Simulation summary

Q: What does PBEsol give for zirconium mononitride (No. 187)?
A: The ΔHf is -1.6 eV atom⁻¹.
In the lab, ZrN (B1, Fm-3m) shows a formation enthalpy of -365.5 kJ/mol.

Q: What does PBE+U give for K2MnSn2O6 (C2221)?
A: The net magnetic moment μ is 0.5 μB per atom.

Q: What does LDA give for ordered ZnSe0.5Te0.5 (No. 156) (+1% uniaxial strain along [0001])?
A: The average volume per atom is 25 Å3/atom.

Task: estimate the PBEsol+D3 result for CdZn3S2Se2 (Cmm2) (+1.6% biaxial strain in the (100) plane).
Answer: CBM effective mass 0.12 m₀

Q: What does Stillinger-Weber (force field) give for Cd7S5Se2 (No. 160) (-1.5% biaxial strain in the (0001) plane)?
A: The strain energy per atom is 4.877 meV/atom and the ⟨σ∥⟩ (tension positive) is -2.061 GPa.

Q: What does HSE06@PBE give for a nanosheet of ordered W0.5Mo0.5Se2 (-2.4% biaxial strain in its plane) (remark: doubtful: the step to a band edge, which was taken from another method's bands, may not hold here)?
A: The electron affinity χ is 3.3 eV.

Task: estimate the r²SCAN result for a sheet of WMoS3Se (remark: doubtful).
Answer: direction-averaged hole mass mh (harmonic mean) 2.663 m₀

Q: What does PBE give for Sc4InAl2N7 (R3m) (+0.75% uniaxial strain along [1-100])?
A: The calculated E_gap is 0.8 eV.

Task: estimate the PBE result for lanthanum iron copper oxide (La4FeCuO8) (No. 65).
Answer: net magnetic moment μ 0.2 μB per atom

Q: What does SevenNet-l3i5 (machine-learned potential) give for Cu3Au-type Pt3Mn (at 6 GPa)?
A: The lowest q = 0 optical phonon frequency ν_opt (minus sign if imaginary) is 113.2 cm-1.

Task: estimate the PBEsol result for CaCu5-type Co5La (No. 191) (+1% uniaxial strain along [1-100]).
Answer: lattice parameter along the a axis 4.976 Å, lattice constant c 3.929 Å, crystallographic density Dx 8.612 g/cm3, mean nearest-neighbour (NN) spacing 2.497 Å, minimum distance from Co to its nearest neighbors 2.419 Å and longest Co bond length in the first coordination shell 2.488 Å
In the lab, unstrained Co5La (CaCu5 type, P6/mmm) shows a density of 8 g/cm³. In the lab, unstrained Co5La (P6/mmm) shows a = 5.105, c = 3.966 Å.

Q: What does r²SCAN give for Ni2Cu3Al5 intermetallic (No. 123) (remark: doubtful: the k-mesh, or the interpolation on it, may be too coarse)?
A: The D(E) averaged from about 0.2 eV below to about 0.2 eV above EF is 0.272 states/eV per atom.

Q: What does SCAN give for vacancy-ordered double perovskite Cs2SnCl6 (Fm-3m) (at 2 GPa)?
A: The calculated lowest direct band-gap energy E_dir is 2.983 eV.
When Cs2SnCl6 (vacancy-ordered double perovskite, Fm-3m) at ambient pressure is measured, the band gap is 3.9 eV.

Task: estimate the MACE-MPA-0 (machine-learned potential) result for ZrHfN2 (R-3m).
Answer: average volume per atom 12 Å3/atom

Task: estimate the SevenNet-0 (machine-learned potential) result for NbSiC2 (P63mc).
Answer: average volume per atom 12 Å3/atom

Task: estimate the HSE06@PBE result for ordered W0.75Mo0.25O3 (No. 148).
Answer: calculated lowest direct band-gap energy E_dir 1.998 eV

Q: What does r²SCAN give for hafnium titanium vanadium oxide (HfTi2VO8) (No. 47) (+5.4% shear strain between [010] and [001])?
A: The maximum atom-resolved spin moment is 0.869 μ_B.

Q: What does r²SCAN give for MgCdSn2O6 (R3) (+0.5% biaxial strain in the (0001) plane)?
A: The calculated lowest direct band-gap energy E_dir is 2.420 eV.

Q: What does PBEsol give for SnMg2GeO6 (No. 8) (-0.5% biaxial strain in the (100) plane)?
A: The average volume per atom is 12 Å3/atom.

Q: What does revPBE give for PtCuAl4 (Cmmm)?
A: The calculated E_gap is 0.0 eV.

Q: What does PBE+D3 give for cadmium zinc sulfide (Cd2ZnS3) (No. 156)?
A: The average volume per atom is 23 Å3/atom.

Task: estimate the LDA result for WPI (No. 187).
Answer: D(E) averaged from about 0.2 eV below to about 0.2 eV above EF 0.512 states/eV per atom

Q: What does r²SCAN+D3(BJ) give for a nanosheet of calcium dichloride (-1.5% uniaxial strain in its plane, at right angles to a shortest lattice vector)?
A: The calculated E_gap is 6.4 eV.

Task: estimate the PBE result for AlIn3Sb3As (No. 47).
Answer: ΔHf 0.0 eV atom⁻¹